Within LAK on r²SCAN geometries, an O atom (bonded to 1 Ga and 3 Zn; 2.82 Å from the defect) at interstitial H (charge -1; as H on metal; nearest metals Zn at 1.6 Å, Zn at 1.7 Å, Zn at 2.7 Å, Zn at 2.9 Å and Zn at 3.0 Å) in amorphous oxide of Ga and Zn in the atomic ratio 1:5 (remark: such values missed their lab check; a learned potential made the glass; usually not the lowest form at this charge; includes a lasting rearrangement of the glass) is found to have a ¹⁷O quadrupole coupling C_Q (eQV_zz/h) of -2.65 MHz.

Within r²SCAN with semicore states, an O atom (bonded to 4 In at 2.09 to 2.26 Å) in amorphous In-Ga oxide (In:Ga = 3:1) (defect-free, quenched sample 5) (remark: such values missed their lab check; a learned potential made the glass) is found to have a ¹⁷O quadrupole coupling C_Q (eQV_zz/h) of -1.75 MHz.

An O atom (bonded to 3 Ga at 1.88 to 1.95 Å) in amorphous oxide of In and Ga in the atomic ratio 1:5 (non-defective cell, melt-quench realization 6) was studied in r²SCAN with semicore states (remark: such values missed their lab check; a learned potential made the glass), where its ¹⁷O quadrupole coupling C_Q (eQV_zz/h) equals 6.10 MHz.

An O atom (bonded to 2 In, 1 Ga and 1 Zn; 2.56 Å from the defect) at an O vacancy (charge +2; the missing O was bonded to 2 In and 1 Ga; nearest metals Ga at 2.3 Å, In at 2.5 Å, In at 2.6 Å, Zn at 2.9 Å and In at 3.1 Å) in amorphous In-Ga-Zn oxide (In:Ga:Zn = 3:2:1) was studied in HSE06 on r²SCAN geometries (remark: such values missed their lab check; a learned potential made the glass), where its ¹⁷O quadrupole coupling C_Q (eQV_zz/h) equals -1.72 MHz.

Within LAK on r²SCAN geometries, an O atom (bonded to 2 In and 1 Ga; 3.09 Å from the defect) at interstitial H (charge +1; as a hydroxyl; nearest metals Ga at 2.7 Å, In at 2.7 Å, In at 2.8 Å, In at 2.9 Å and In at 3.0 Å) in amorphous In-Ga-Zn oxide (In:Ga:Zn = 4:1:1) (remark: such values missed their lab check; a learned potential made the glass; includes a lasting rearrangement of the glass) is found to have a ¹⁷O quadrupole coupling C_Q (eQV_zz/h) of 5.42 MHz.

Within HSE06 on r²SCAN geometries, an O atom (neighbours Ga at 1.81 Å (which has 4 O), Ga at 1.85 Å (4 O), In at 2.52 Å (6 O); 2.66 Å from the defect) at interstitial H (charge -1; as H on metal; nearest metals Zn at 1.6 Å, Ga at 2.2 Å, Ga at 2.6 Å, Ga at 3.0 Å and Zn at 3.1 Å) in amorphous In-Ga-Zn-O (In:Ga:Zn = 1:1:4) (remark: such values missed their lab check; a learned potential made the glass; usually not the lowest form at this charge; includes a lasting rearrangement of the glass) is found to have a ¹⁷O quadrupole coupling C_Q (eQV_zz/h) of 4.22 MHz and an asymmetry η_Q of the quadrupole coupling tensor of 0.70.

An O atom (bonded to 1 In and 3 Zn; 2.95 Å from the defect) at interstitial H (charge +1; as a hydroxyl; nearest metals Zn at 2.4 Å, In at 2.6 Å, In at 2.7 Å, In at 2.7 Å and Zn at 3.0 Å) in amorphous oxide of In and Zn in the atomic ratio 2:1 was studied in r2SCAN (remark: such values missed their lab check; a learned potential made the glass; includes a lasting rearrangement of the glass), where its ¹⁷O quadrupole coupling C_Q (eQV_zz/h) equals -2.20 MHz and its asymmetry η_Q of the quadrupole coupling tensor equals 0.47.

An O atom (bonded to 1 In, 1 Ga and 1 Zn; 3.90 Å from the defect) at an O vacancy (charge +2; the missing O was bonded to 1 In and 2 Zn; nearest metals Zn at 2.0 Å, Zn at 2.4 Å, In at 2.7 Å, Ga at 3.1 Å and Ga at 3.5 Å) in amorphous In-Ga-Zn-O (In:Ga:Zn = 1:1:2) was studied in HSE06 on r²SCAN geometries (remark: such values missed their lab check; a learned potential made the glass), where its ¹⁷O quadrupole coupling C_Q (eQV_zz/h) equals 5.93 MHz.

An O atom (bonded to 1 Ga and 3 Zn; 3.93 Å from the defect) at interstitial H (charge -1; as a hydroxyl; nearest metals Zn at 2.6 Å, Ga at 2.6 Å, Zn at 2.7 Å, Zn at 2.8 Å and Ga at 2.9 Å) in amorphous oxide of Ga and Zn in the atomic ratio 1:1 was studied in HSE06 on r²SCAN geometries (remark: such values missed their lab check; a learned potential made the glass; metals trap two of the electrons), where its ¹⁷O quadrupole coupling C_Q (eQV_zz/h) equals 3.21 MHz.

Within LAK on r²SCAN geometries, an O atom (bonded to 4 Zn; 2.89 Å from the defect) at an O vacancy (charge 0; the missing O was bonded to 4 Zn; nearest metals Zn at 1.6 Å, Zn at 1.7 Å, Zn at 1.8 Å, Zn at 2.0 Å and Zn at 3.4 Å) in amorphous In-Zn oxide (In:Zn = 1:5) (remark: such values missed their lab check; a learned potential made the glass) is found to have a ¹⁷O quadrupole coupling C_Q (eQV_zz/h) of 1.96 MHz.

Within HSE06 on r²SCAN geometries, an O atom (bonded to 1 In and 2 Ga; 3.05 Å from the defect) at an O vacancy with one H 2.5 Å away (charge -1; as H on metal; the missing O was bonded to 2 In and 2 Zn; the metals nearest to the vacant site are In at 1.7 Å, Zn at 1.8 Å, In at 2.1 Å, Zn at 2.3 Å and Ga at 3.4 Å) in low-density amorphous InGaZnO4 (5.24 g/cm³) (remark: such values missed their lab check; a learned potential made the glass; it may ionize in a larger cell; metals trap two of the electrons, and in HSE06 such forms are almost never as stable as charge +1) is found to have a ¹⁷O quadrupole coupling C_Q (eQV_zz/h) of 5.22 MHz.

Within LAK on r²SCAN geometries, an O atom (bonded to 3 Ga; 2.10 Å from the defect) at an O vacancy (charge 0; the missing O was bonded to 1 In and 2 Ga; nearest metals Ga at 1.6 Å, In at 1.7 Å, Ga at 1.9 Å, Ga at 3.0 Å and Ga at 3.4 Å) in amorphous In-Ga oxide (In:Ga = 1:2) (remark: such values missed their lab check; a learned potential made the glass) is found to have a ¹⁷O quadrupole coupling C_Q (eQV_zz/h) of 4.53 MHz.

Within HSE06 on r²SCAN geometries, an O atom (bonded to 2 In and 1 Zn; 3.18 Å from the defect) at interstitial H (charge +1; as a hydroxyl; nearest metals Ga at 2.5 Å, In at 2.6 Å, In at 2.6 Å, In at 2.8 Å and Zn at 3.2 Å) in amorphous In-Ga-Zn-O (In:Ga:Zn = 2:3:1) (remark: such values missed their lab check; a learned potential made the glass; includes a lasting rearrangement of the glass) is found to have a ¹⁷O quadrupole coupling C_Q (eQV_zz/h) of 6.58 MHz.

Within LAK on r²SCAN geometries, an O atom (bonded to 2 In and 1 Zn; 3.47 Å from the defect) at an O vacancy holding one H (charge -1; as H on metal; the missing O was bonded to 3 In; nearest metals In at 2.1 Å, In at 2.6 Å, In at 2.6 Å, Ga at 2.6 Å and Ga at 3.1 Å) in amorphous In-Ga-Zn oxide (In:Ga:Zn = 2:1:3) (remark: such values missed their lab check; a learned potential made the glass; the structure isn't a minimum in HSE06; it may ionize in a larger cell; metals trap two of the electrons, and in HSE06 such forms are almost never as stable as charge +1) is found to have a ¹⁷O quadrupole coupling C_Q (eQV_zz/h) of 4.79 MHz.

Within LAK on r²SCAN geometries, an O atom (bonded to 2 In and 2 Zn at 1.97 to 2.22 Å) in amorphous oxide of In and Zn in the atomic ratio 5:1 (non-defective cell, melt-quench realization 4) (remark: such values missed their lab check; a learned potential made the glass) is found to have a ¹⁷O quadrupole coupling C_Q (eQV_zz/h) of 2.93 MHz.

An O atom (bonded to 4 Zn; 2.89 Å from the defect) at an O vacancy (charge 0; the missing O was bonded to 1 Ga and 3 Zn; nearest metals Zn at 1.4 Å, Ga at 1.7 Å, Zn at 2.5 Å, Zn at 2.7 Å and Zn at 2.8 Å) in amorphous oxide of Ga and Zn in the atomic ratio 1:2 was studied in HSE06 on r²SCAN geometries (remark: such values missed their lab check; a learned potential made the glass; the sign means little, as η is near 1), where its ¹⁷O quadrupole coupling C_Q (eQV_zz/h) equals 2.82 MHz.

Within HSE06 on r²SCAN geometries, an O atom (bonded to 2 Ga and 1 Zn; 2.74 Å from the defect) at an O vacancy holding one H (charge +1; as H on metal; the missing O was bonded to 1 In and 2 Ga; nearest metals Ga at 1.7 Å, In at 2.7 Å, Ga at 2.9 Å, Ga at 3.0 Å and Zn at 3.1 Å) in amorphous In-Ga-Zn-O (In:Ga:Zn = 1:2:1) (remark: such values missed their lab check; a learned potential made the glass) is found to have a ¹⁷O quadrupole coupling C_Q (eQV_zz/h) of -4.80 MHz.

Within r²SCAN with semicore states, an O atom (bonded to 1 In and 2 Ga at 1.87 to 2.09 Å) in amorphous In-Ga-Zn-O (In:Ga:Zn = 1:3:2) (non-defective cell, melt-quench realization 8) (remark: such values missed their lab check; a learned potential made the glass) is found to have a ¹⁷O quadrupole coupling C_Q (eQV_zz/h) of 5.79 MHz.

An O atom (bonded to 2 In, 1 Ga and 1 Zn; 3.61 Å from the defect) at interstitial H (charge -1; as a hydroxyl; nearest metals Zn at 2.3 Å, Zn at 2.4 Å, In at 2.4 Å, Zn at 2.5 Å and Ga at 3.3 Å) in amorphous In-Ga-Zn-O (In:Ga:Zn = 2:1:2) was studied in r2SCAN (remark: such values missed their lab check; a learned potential made the glass; it may ionize in a larger cell; metals trap two of the electrons, and in HSE06 such forms are almost never as stable as charge +1), where its ¹⁷O quadrupole coupling C_Q (eQV_zz/h) equals 3.31 MHz and its asymmetry η_Q of the quadrupole coupling tensor equals 0.58.

Within LAK on r²SCAN geometries, an O atom (bonded to 1 In and 2 Ga; 2.56 Å from the defect) at interstitial H (charge -1; as H on metal; nearest metals Ga at 1.7 Å, In at 1.9 Å, In at 2.9 Å, In at 3.2 Å and Ga at 3.6 Å) in amorphous oxide of In and Ga in the atomic ratio 2:1 (remark: such values missed their lab check; a learned potential made the glass; usually not the lowest form at this charge) is found to have a ¹⁷O quadrupole coupling C_Q (eQV_zz/h) of 5.95 MHz.

An O atom (bonded to 3 Ga; 2.53 Å from the defect) at interstitial H (charge -1; as H on metal; nearest metals Ga at 1.7 Å, In at 1.9 Å, Ga at 2.9 Å, Ga at 3.0 Å and In at 3.5 Å) in amorphous oxide of In and Ga in the atomic ratio 1:1 was studied in LAK on r²SCAN geometries (remark: such values missed their lab check; a learned potential made the glass; usually not the lowest form at this charge), where its ¹⁷O quadrupole coupling C_Q (eQV_zz/h) equals 4.39 MHz.

An O atom (bonded to 2 In and 2 Zn at 2.01 to 2.24 Å) in amorphous oxide of In and Zn in the atomic ratio 1:2 (non-defective cell, melt-quench realization 3) was studied in LAK on r²SCAN geometries (remark: such values missed their lab check; a learned potential made the glass), where its ¹⁷O quadrupole coupling C_Q (eQV_zz/h) equals -1.38 MHz.

An O atom (of a hydroxyl; neighbours Zn at 1.94 Å (which has 4 O), Zn at 1.99 Å (5 O), Zn at 2.07 Å (5 O); H at 0.991 Å; 0.99 Å from the defect) at interstitial H (charge +1; as a hydroxyl; nearest metals Zn at 2.3 Å, Zn at 2.4 Å, Zn at 2.5 Å, Ga at 2.8 Å and Zn at 2.8 Å) in amorphous In-Ga-Zn oxide (In:Ga:Zn = 1:3:6) was studied in LAK on r²SCAN geometries (remark: such values missed their lab check; a learned potential made the glass), where its ¹⁷O quadrupole coupling C_Q (eQV_zz/h) equals -5.00 MHz and its asymmetry η_Q of the quadrupole coupling tensor equals 0.28.

Within r2SCAN, an O atom (bonded to 2 In and 1 Ga; 3.17 Å from the defect) at an O vacancy (charge 0; the missing O was bonded to 2 In, 1 Ga and 1 Zn; nearest metals In at 1.4 Å, Ga at 1.7 Å, In at 2.5 Å, Zn at 2.6 Å and In at 3.5 Å) in amorphous In-Ga-Zn-O (In:Ga:Zn = 10:1:1) (remark: such values missed their lab check; a learned potential made the glass) is found to have a ¹⁷O quadrupole coupling C_Q (eQV_zz/h) of -3.83 MHz and an asymmetry η_Q of the quadrupole coupling tensor of 0.36.